[transition-state theory on r2SCAN+rVV10] amorphous Al2O3 surface with an OH density of 7.2 nm⁻², MoO2Cl2 adsorbed on a full inhibitor layer of butyltrihydroxysilane (bound by Si(nBu)(OH)3 + OH* → SiC4H11O3* + H2O; 3.6 per nm²), less one molecule per cell,, A = 1.11 nm², P = 10 Pa (remark: not checked against measurements; one patch of a glass that a learned potential made; the reference layer relaxed to a lower form; the slab has a lower form; with estimated vibrations): log10 θeq of the intact molecule at 400 °C, neglecting reactions = -7.1
[r2SCAN+rVV10] dimer-reconstructed Si(100)-(2×1) surface with each dimer atom capped by one F, etch step (*Si)2(*SiF)Si• + CH3F(g) → (*Si)2(*SiF)SiF + CH3(g) (the dangling bond taking F from CH3F), surface unit cell of 1.18 nm² (remark: a structure isn't fully relaxed; its electronic state is in doubt): Si-F separation at the saddle point (bond formed in the reaction) = 1.77 Å, fluorine-carbon distance in the transition-state geometry, for the bond that breaks = 1.73 Å, lower limit of the imaginary vibrational frequency at the transition state = 999 cm-1
[r2SCAN with HSE06 band edges] rhombohedral perovskite LAO, H incorporated on the O sublattice, at the chemical-potential limit giving the lowest formation energy, Δμ(H) = -0.71 eV, Δμ(O) = -5.6 eV (elemental references) (remark: not checked against measurements): formation energy at the VBM for charge state +1 = -3.58 eV, formation energy at the VBM for charge state -1 = 7.74 eV, formation energy (EF = Eg/2) = -0.92 eV
[HSE06 hybrid DFT] β-silicon nitride, Pt interstitial, charge -1, spin 1/2, about C3h symmetry, nucleus: Si with 4 N at 1.76 to 1.78 Å, 2.58 Å from the atom with the most spin, mean of 3 alike (remark: this charge is never the stable one; the isotropic part lacks core polarization): A_iso(²⁹Si) = 6.38 MHz, ²⁹Si anisotropic hyperfine parameter b (with A∥ = a + 2b) = -2.78 MHz
[r2SCAN-D4//PBE0-D3(BJ)] gas-phase reaction Mo(CO)5(NCMe) → Mo(CO)5 + MeCN, NCMe: acetonitrile (remark: this method missed its lab check): ΔH_diss(298 K) of the bond = 128.5 kJ mol⁻¹
[harmonic transition-state theory on optB88-vdW//rev-vdW-DF2] *Mo(CO)3 → *Mo(CO)2 + *CO on the Si-terminated (110) facet of Mo3Si (remark: the same calculation in rev-vdW-DF2 missed its lab check on barriers; an earlier saddle may be higher): log10 of the rate constant of the forward reaction in s⁻¹ at 200 °C = 6.9, log10 of the rate constant of the forward reaction in s⁻¹ at 300 °C = 7.8, log10 of the rate constant of the forward reaction in s⁻¹ at 400 °C = 8.5, log₁₀(k_−1/s⁻¹), reverse step, per site with θ = 1 for each reacting adsorbate, T = 300 °C = 9.7
[rev-vdW-DF2] dissociation of adsorbed CHNH into adsorbed CNH and H on the Al/Rh-terminated RhAl(110) surface (remark: this method missed its lab check): activation energy (Ea) relative to the adsorbed reactant state = 1.20 eV
[r2SCAN meta-GGA] tantalum metal (Im-3m, no. 229), La_Ta at the unstable stacking fault along the 1/2[1-11] slip path on (110): Bader charge on La at the site closest to the fault plane = 0.32 e, nearest-neighbor distance of La on the site nearest the fault plane = 2.892 Å, QTAIM charge of La at a site remote from the fault = 0.14 e, La nearest-neighbour distance far from the fault plane = 2.946 Å, relaxation volume Ω_rel in the bulk-like region distant from the fault = 7.9 Å3